DFT results

LC-ωPBE + transition-state theory with a kT/h prefactor run on SiO2 on (110)-oriented Si, Si dangling bond (backed by three Si, a centre of the Pb family) near the interface, 0.8 Å into the Si from interface 2, total charge 0, reaction: Si• + H2 → Si-H + H (remark: one path at one site in one model; the released atom ends up bonded, not free; the same calculation in HSE06 missed its lab check) finished: log10 of the zero-point-corrected forward rate per second (at 125 °C) = -1.9, log10 of the zero-point-corrected forward rate per second (at 400 °C) = 4.4, log10 of the zero-point-corrected reverse rate per second (at 125 °C) = 8.2, log10 of the zero-point-corrected reverse rate per second (at 400 °C) = 10.3